Within RPA@r2SCAN, K2RbAg3O6 in P2/m is found to have an energy of mixing ΔE_mix (reference states: RbAgO2 and KAgO2, both in space group Pmmm) of 3.474 meV per atom.